DFT results

formula & symmetry & case & functional & remark & result \\
\hline
wurtzite AlN & P6$_{3}$mc & pair made of a substitutional Sc impurity at the Al site and a substitutional Si impurity at the Al site (ScAl–SiAl), charge 0, spin 1/2, about C1 symmetry & DD-PBE0 on HSE06 geometries & - & net spin on all the Al atoms 0.35 electrons; net spin on all the N atoms 0.27 electrons; net spin on all the Sc atoms 0.36 electrons; net spin on all the Si atoms 0.01 electrons \\
θ-Al$_{2}$O$_{3}$ & - & pair made of a substitutional Mg impurity at the Al site and an interstitial H atom (Mg$_\text{Al}$–H$_\text{i}$), charge +1, spin 1/2, on the Al site with 6 O at a mean 1.93 Å, about C1 symmetry & HSE06 & HSE06, which gave the structure, may spread the hole too far & net spin on all the Al atoms -0.01 electrons; net spin on all the H atoms 0.00 electrons; net spin on all the Mg atoms 0.00 electrons; net spin on all the O atoms 1.02 electrons \\
HfZrO$_{4}$ & Pc & pair made of a substitutional Al impurity at the Hf site and an interstitial H atom (Al$_\text{Hf}$–H$_\text{i}$), polar orthorhombic phase, Hf and Zr in alternate (001) planes, charge +1, spin 1/2, about C1 symmetry & DD-PBE0 on HSE06 geometries & a lower, rearranged state exists & net spin on all the Al atoms -0.01 electrons; net spin on all the H atoms 0.01 electrons; net spin on all the Hf atoms -0.02 electrons; net spin on all the O atoms 1.03 electrons; net spin on all the Zr atoms -0.01 electrons \\